Computed values

O vacancy with added N near the interface of orthorhombic Hf0.5Zr0.5O2(100) on amorphous SiO2, 0.7 Å beyond interface 1, inside orthorhombic Hf0.5Zr0.5O2; HSE06 (remark: one site in one model; this method missed its lab check); isotropic N-14 hyperfine coupling of the atom with the most spin (charge state +2) 30.6 MHz
Ti-N bond-breaking reaction in wet etching of an oxidized titanium nitride surface (modeled as the cluster Ti(OH)3-NH2) by aqueous HCl, with 3 extra waters treated explicitly, 1 mol L⁻¹ preassembled etchant, metal first coordinates the incoming group; ωB97M-V/C-PCM//B3LYP-D4 (remark: this method missed its lab check; includes the metal's uptake of water; the metal may hold too few waters); Gibbs energy of the product complex relative to the separated reactants (25 °C) -59.5 kJ/mol
Si(100)(2×1) with H–Si–Si–H dimers after taking up 1.7 × 10¹⁴ HF/cm², recoil ejection of SiF2 from the surface, center-of-mass impulse on SiF2 along the outward normal, with its Si atom 1.38 Å below the highest atom and 2 Si-Si bonds to the substrate, cell area 1.18 nm², T = 0 K; PBEsol on r2SCAN geometries (remark: the same calculation in r2SCAN missed its lab check on differences between elements' cohesive energies); frozen-atom removal energy (to take neutral SiF2 far away with every atom frozen) 3.50 eV
surface-hydroxylated m-HfO2(-111) (2.3 OH_t and 2.3 OH_br per nm²), C atom (in C5HF6O2; bonded to 3 F and C; one of 2 alike) of reacted hexafluoroacetylacetone (enol) (split into C5HF6O2 (on Hf) and H (on O)), coverage 0.76 × 10¹⁴ cm⁻²; HSE06 ΔSCF on r2SCAN+rVV10 geometries (remark: not checked against measurements; other products may be lower); core-level C 1s binding-energy shift (relative to C bonded to 3 F and C in gaseous Hhfac, 1.32, 1.34, 1.35 and 1.54 Å from its heavy neighbours) -1.19 eV
gas-phase reaction CH3CH2CHCH2 → CH2CHCH2 + CH3; RPBE//PBE0-D3(BJ); reaction enthalpy at 298 K 268.7 kJ/mol
cleavage of the Si–O bond by aqueous OH⁻ in the Si(OH)3-OSiH3 cluster model of SiO2, 3 additional explicit water molecules, 1 M etchant, associative mechanism; ωB97M-V/C-PCM//B3LYP-D4 (remark: this method missed its lab check); Gibbs energy of the reactant complex relative to the separated reactants (25 °C) -20.4 kJ/mol; Gibbs energy of the first transition state relative to the separated reactants (Si-O forms and H transfer, 25 °C) 31.7 kJ/mol; Gibbs energy of the intermediate relative to the separated reactants (adduct, 25 °C) 2.3 kJ/mol; Gibbs energy of the second transition state relative to the separated reactants (Si-O breaks, 25 °C) 24.3 kJ/mol; Gibbs energy of the product complex relative to the separated reactants (25 °C) -21.3 kJ/mol
one added water molecule (whole or as two hydroxyls) in amorphous In-Ga-Zn oxide (In:Ga:Zn = 1:3:2), at a site beside a void where it rests at charge 0 as two hydroxyls, with O bonded to Ga at 1.81 Å, Zn at 1.97 Å, and O bonded to Ga at 1.91 Å, Ga at 2.05 Å, Zn at 2.24 Å, Fermi level at the conduction band minimum, against water vapour; HSE06 (relaxed in HSE06) (remark: a learned potential made the glass; not checked against measurements, and a related check on crystals missed; without dispersion; one site in one model); formation energy (charge 0) -0.58 eV
Pb-substituted SiGe (F-43m, Ge-site dopant fraction 6.25%, dopant concentration 1.5×10²¹ cm⁻³), ordered-alloy model without spin-orbit coupling, periodic arrangement of neutral dopant atoms, undoped bulk r2SCAN cell dimensions; LAK on r2SCAN geometries (remark: not checked against measurements); shift of the valence band edge on doping (aligned at the host's cores) 0.099 eV; spectral weight kept by the valence band edge 95 %; share of the valence band edge on Pb 6.8 %; shift of the conduction band edge on doping (aligned at the host's cores) -0.003 eV; spectral weight kept by the conduction band edge 96 %; share of the conduction band edge on Pb 4.9 %
amorphous InGaZnO_x (In/Ga/Zn molar ratio 1/4/1), O atom (bonded to 1 In and 2 Ga at 1.90 to 2.14 Å), undefected host, quenched structure no. 2; r2SCAN (remark: such values missed their lab check; a learned potential made the glass); quadrupole coupling C_Q of ¹⁷O 3.48 MHz; field-gradient asymmetry η 0.60
amorphous Si3N4 with surface densities of 4.3 NH2 and 4.3 NH per nm², reaction N-H* + SiH3Me → N-SiH2Me* + H2 (SiH3Me = methylsilane), 1.16 nm² surface unit cell, gas-phase pressure of 10 Pa; transition-state theory on rev-vdW-DF2//r2SCAN+rVV10 (remark: not checked against measurements; its edge-sharing tetrahedra may be unusually reactive; one patch of a glass that a learned potential made; the slab has a lower form); log10 of the rate constant of desorption of the gaseous product in s⁻¹ (250 °C) 12.7
the aqueous oxidation of the Ge-Si bond of GeH(OH)2-SiH3 (a cluster model of SiGe) by H2O2, 3 further explicit waters, etchant at 1 mol/L, multistep oxidation; ωB97M-V/SMD//B3LYP-D4 (remark: this method missed its lab check; ωB97M-V's barriers for Ge and SiGe are far above those from measured etch rates); gas-phase electronic part of the Gibbs energy barrier at 25 °C -26.9 kJ/mol; continuum solvation part of the Gibbs energy barrier at 25 °C 56.5 kJ/mol; zero-point part of the Gibbs energy barrier at 25 °C 4.4 kJ/mol; thermal enthalpy part of the Gibbs energy barrier at 25 °C -2.8 kJ/mol; entropic (-TΔS) part of the Gibbs energy barrier at 25 °C 56.7 kJ/mol
amorphous InGaZnO4 with 6.9 OH per nm², surface In atom (bonded to 4 O, and to 2 F of the adsorbate; 1.2 Å below the adsorbate-free surface's top heavy atom) beside reacted ClF3 (split into ClF2O (with O from the slab, on In) and F (on In)), coverage 0.86 per nm²; HSE06 ΔSCF on r2SCAN+rVV10 geometries (remark: its lab check passed, but had no case like this; one small patch, and a learned potential made the glass; the surface is metastable, as it has a lower form; other products may be lower); core-level In 3d5/2 binding-energy shift (relative to the substrate's own line) 0.33 eV
amorphous indium-gallium oxide (1:1 In:Ga), Ga atom (neighbours O at 1.82, 1.85, 1.90 and 2.31 Å; H at 1.69 Å; nearest metal Ga at 2.95 Å; 1.69 Å from the defect) at an O vacancy holding one H (charge +1; as H on metal; the missing O was bonded to 3 In and 1 Ga; nearest metals Ga at 1.8 Å, In at 2.3 Å, In at 2.4 Å, Ga at 3.2 Å and In at 3.3 Å); LAK on r2SCAN geometries (remark: such values missed their lab check; a learned potential made the glass); quadrupole coupling C_Q of ⁷¹Ga -8.7 MHz; field-gradient asymmetry η 0.38
an adlayer of atomic O on Ir(211), 1.09 nm² cell; rev-vdW-DF2 (remark: the surface itself rearranges; a forced packing, past saturation); mean formation energy per adsorbate (20.1 per nm², against O2(g)) -1.07 eV
subsurface interstitial O under the Ni-terminated δ-Ni2Si(100) surface, axes b < a < c, the most weakly bound atom of an adsorbed layer of 9.6 O atoms/nm² (5 per cell), with the others left on the surface, most stable site 2.15 to 4.3 Å deep; rev-vdW-DF2; largest displacement of a host atom (in the cell, from all its O atoms together) 0.44 Å; strain energy of the host lattice (in the cell, from all its O atoms together) 2.71 eV
Hf-doped layered hexagonal Al0.75Sc0.25N with charge-compensating cation vacancies (Hf on 18.8%, vacancies on 6.25% of cation sites), layers held flat, stress-free, Al24Sc12Hf9N48 SQS supercell, one configuration; r2SCAN+rVV10; effective coordination number of N 4.1; mean bond length of N 2.024 Å
orthorhombic antipolar Hf0.5Zr0.5O2 (space group No. 61, Pbca) containing aluminum on 6.25% of its cation sites and charge-balancing oxygen vacancies on 1.56% of its O sites, film constrained in plane to the (001) net of the polar phase, biaxially strained by 0%, own lowest-energy orientation, alloy modeled by one Hf15Zr15Al2O63 SQS; PBEsol (remark: not checked against measurements); shortest edge of the pseudocubic cell 4.995 Å; middle edge of the pseudocubic cell 5.014 Å; longest edge of the pseudocubic cell 5.230 Å
bare α-Al2O3 (0001) substrate, O atom (bonded to H and O, and to Al of the surface) of intact adsorbed H2O2, coverage 0.73 × 10¹⁴ cm⁻²; PBEsol ΔSCF on r2SCAN+rVV10 geometries (remark: less sure, as electrons probably drifted into a level that the hole pulls down); core-level O 1s binding energy (from the vacuum level of the adsorbate-free surface, calibrated to one measured line) 540.69 eV; core-level O 1s binding-energy shift (relative to the substrate's own line) 5.23 eV
Mo(s) formation from Mo(PF3)6(g) and 18 CH3CH2OH(g) with 18 CH3CHO(g), 6 PH3(g) and 18 HF(g) as by-products; ωB97M(2) with measured sublimation enthalpies (remark: the same calculation in ωB97M-V missed its lab check); reaction enthalpy at 298 K 24.85 eV
gas-phase reaction Sc(iPr)3 → Sc(iPr)2 + iPr; a collision-limit estimate on r2SCAN-D4//PBE0-D3(BJ) (remark: not checked against measurements); log10 of an upper bound on the high-pressure rate constant in s⁻¹ (200 °C) -6.9; log10 of an upper bound on the high-pressure rate constant in s⁻¹ (300 °C) -2.2; log10 of an upper bound on the high-pressure rate constant in s⁻¹ (400 °C) 1.0
bare Pt(111), reaction Ru(dmbd)(CO)3 → Ru(dmbd)(CO)2* + CO* (Ru(dmbd)(CO)3 = tricarbonyl(2,3-dimethylbutadiene)ruthenium), 1.07 nm² cell; RPBE//r2SCAN+rVV10 (remark: not checked against measurements; its electronic state is in doubt); reaction energy (from the separated reactants to the adsorbed products, with the surface annealed) -1.21 eV
cyclo-C(CH2CH2)CHCHCHCHCH adsorbed on Ru(10-15); RPBE//rev-vdW-DF2 (remark: the same calculation in rev-vdW-DF2 missed its lab check); formation energy (against CH4(g) and H2(g)) 7.96 eV
gas-phase reaction P(OiPr)3 → P(OH)(OiPr)2 + propene; r2SCAN-D4//PBE0-D3(BJ) (remark: not checked against measurements); reaction enthalpy at 298 K 70.9 kJ/mol
a-C:H with a hydrogen content of 36 at.% (simulation cell C96H54), reaction C=C + HF → C(F)-CH of one molecule with one C=C bond, at one 1.35 Å bond picked as typical, with the attacked C bonded to 3 C, and the double bond's other C to 1 H and 2 C at angles of 120° and 124° to the bond; r2SCAN+rVV10 (remark: this method missed its lab check on reaction energies; the glass is a bond-switching model); reaction energy (from the free gas and the empty glass, negative if favourable) -0.15 eV